First-principles data

Task: estimate the r2SCAN with half a core hole result for an O atom (neighbours Ga at 1.84 Å (which has 4 O), Zn at 1.89 Å (3 O), In at 2.09 Å (4 O); 2.82 Å from the defect) at an O vacancy (charge +2; the missing O was bonded to 1 In, 1 Ga and 1 Zn; nearest metals In at 2.3 Å, Zn at 2.4 Å, Ga at 2.7 Å, Zn at 2.9 Å and Zn at 3.5 Å) in low-density amorphous InGaZnO4 (4.75 g/cm³) (1 eV broadening applied, energy calibrant: measured ZnO peak) (remark: such values missed their lab check; a learned potential made the glass; includes a lasting rearrangement of the glass).
Answer: 5th peak energy in O K-XANES (of 5 peaks) 543.1 eV